Computed values

- Au$_{10}$CoNi in No. 139: AM05 (remark: not the ground state) N(E) within ~0.4 eV of E$_F$ 0.694 states/eV per atom, spin polarization near the Fermi level -51.06 %, largest atomic spin magnetic moment 1.792 μB
- TaPt$_2$S$_3$Te$_3$ in No. 8: r²SCAN+D3(BJ) N(E) within ~0.4 eV of E$_F$ 0.423 states/eV per atom, highest Γ-point phonon frequency of the simulation cell 383.9 cm⁻¹
- Al$_3$N$_2$As in No. 156, on the lattice of Ga3N2As: rev-vdW-DF2 N(E) within ~0.4 eV of E$_F$ 0.191 states/eV per atom
- Sn$_4$As$_7$N in No. 146: DFT (PBEsol) N(E) within ~0.4 eV of E$_F$ 0.359 states/eV per atom